HSE06@PBE run on rock-salt MgS finished: calculated E_gap = 3.88 eV